DFT results

ωB97M-V/SMD//B3LYP-D4 predicts that the aqueous cleavage of the Si-O bond of Si(OSiH3)2(SiH3)-OSiH3 (a cluster model of silicon's native oxide) by OH⁻ (plus 3 explicit H2O, etchant conc. 1 M, proceeding associatively) (remark: this method missed its lab check) has a gas-phase electronic contribution to ΔG‡ at 25 °C of -113.4 kJ/mol, a continuum solvation contribution to the Gibbs energy of activation at 25 °C of 73.0 kJ/mol, a ΔZPE‡ at 25 °C of 16.8 kJ/mol, a thermal enthalpy part of the Gibbs energy barrier at 25 °C of -5.9 kJ/mol and a ΔG‡ − ΔH‡ at 25 °C (entropic term, −TΔS‡) of 70.9 kJ/mol. ωB97M-V/SMD//B3LYP-D4 predicts that the aqueous oxidation of the Ge-Si bond of GeH2(SiH3)-SiH3 (a cluster model of SiGe) by H2O2 with F⁻ (3 further explicit waters, etchant at 1 mol/L, its parts already together, multistep oxidation) (remark: this method missed its lab check; ωB97M-V's barriers for Ge and SiGe are far above those from measured etch rates) has a gas-phase electronic contribution to ΔG‡ at 25 °C of 2.3 kJ/mol, a continuum solvation contribution to the Gibbs energy of activation at 25 °C of 55.8 kJ/mol, a ΔZPE‡ at 25 °C of -4.1 kJ/mol, a thermal enthalpy part of the Gibbs energy barrier at 25 °C of 6.6 kJ/mol and a ΔG‡ − ΔH‡ at 25 °C (entropic term, −TΔS‡) of 34.7 kJ/mol.